First-principles data

With DFT-r2SCAN, we obtain for a (130)-oriented Ta<sub>11</sub>OsSi<sub>24</sub> surface [C2] a surface energy per unit area of 2.19 J/m^2.

With DFT-r2SCAN, we obtain for the (001) surface of Nb5Be2Sb [I4/mcm] (remark: on the Nb side of (001), with the saddle 0.78 eV below the gas) a r²SCAN barrier height E<sub>b</sub> for dissociative chemisorption of gaseous H<sub>2</sub>O of 0.00 eV.

With DFT-r2SCAN, we obtain for Y<sub>16</sub>CuRu<sub>15</sub>O<sub>48</sub> [P-1] an average volume per atom of 11.4 A^3/atom.

With DFT-r2SCAN, we obtain for Be8MnAl7Si8N24 [P1] a shear modulus μ of 149 GPa and a modulus of elasticity of 362 GPa.

Calculations on a (112)-oriented LiPd<sub>2</sub>Ag surface [I4/mmm] with DFT-r2SCAN yield a surface energy per unit area of 1.28 J/m^2.

Calculations on the F interstitial in Ag<sub>2</sub>CdSiTeSe<sub>3</sub> [Cm] with r2SCAN+rVV10, against HSE06's band edges yield a donor CTL below the CB minimum of 1.20 eV.

With r2SCAN+rVV10, we obtain for Hg7Cd24RhTe32 [P-43m] an incompressibility of 43 GPa.

Measurements on Mo2N (phase not stated) find a work function of 5.33 eV. Calculations on a (001)-oriented tetragonal dimolybdenum nitride surface with r2SCAN+rVV10 yield a workfunction of 3.81 eV.